{"formula": "HfSiC2", "sg": "P6_3mc", "case": "+3% [11-20] uniaxial strain", "xc": "DFT-LDA", "computed Eg (direct) [eV]": 1.200}
{"formula": "MgZn2Te3", "sg": "P63mc", "case": "on the lattice of CdZn2Te3", "xc": "HSE06@PBE", "computed Eg (direct) [eV]": 2.216}
{"formula": "BaZnC2O6", "sg": "R-3m", "xc": "WC", "computed Eg (direct) [eV]": 3.126}
{"formula": "zinc-blende gallium(III) arsenide", "sg": "F-43m", "case": "+3% [110] uniaxial strain", "xc": "mBJ", "computed Eg (direct) [eV]": 0.902, "measured": "unstrained GaAs (F-43m): band gap = 1.43 eV (bulk)"}
{"formula": "lithium fluoride", "sg": "Fm-3m", "xc": "DFT-LDA", "computed Eg (direct) [eV]": 8.954, "measured": "band gap = 14.2 eV"}
{"formula": "PbRbI2Br", "sg": "P4/mmm", "case": "at p = 3 GPa", "xc": "PBE0@PBE", "computed Eg (direct) [eV]": 2.176}
{"formula": "Ga2MgGeN4", "sg": "Pmm2", "case": "ε_biax = +1% in the (001) plane", "xc": "HSE06@PBE", "computed Eg (direct) [eV]": 2.368}
{"formula": "SnCdTl2Te4", "sg": "I-42m", "case": "+0.75% [110] uniaxial strain", "xc": "PBE0@PBE", "computed Eg (direct) [eV]": 1.680}
{"formula": "InAlAsP", "sg": "Pmm2", "case": "+2% uniaxial strain along [100]", "xc": "PBE0@PBE", "computed Eg (direct) [eV]": 2.272}
{"formula": "tin(IV) sulfide", "case": "two-dimensional crystal", "xc": "HSEsol", "computed Eg (direct) [eV]": 2.666}
{"formula": "GeSi2O6", "sg": "C2", "case": "-1.5% biaxial strain in the (001) plane", "xc": "GGA-PBEsol", "computed Eg (direct) [eV]": 4.872}
{"formula": "NbTaNa2O6", "sg": "Fm-3m", "xc": "HSE06@PBE", "computed Eg (direct) [eV]": 3.793}
{"formula": "GeSi3O8", "sg": "C2", "case": "under biaxial strain of +1% in the (001) plane, other dimensions fixed", "xc": "GGA-PBEsol", "computed Eg (direct) [eV]": 4.617}
{"formula": "CdMg3F8", "sg": "Cmmm", "case": "+4.5% uniaxial deformation along [100], cell otherwise fixed", "xc": "GGA-PBEsol", "computed Eg (direct) [eV]": 4.959}
{"formula": "BiCl3", "case": "sheet", "xc": "HSE06 hybrid DFT", "computed Eg (direct) [eV]": 4.385}
{"formula": "AlGa2P2As", "sg": "Imm2", "xc": "HSE03", "computed Eg (direct) [eV]": 2.323}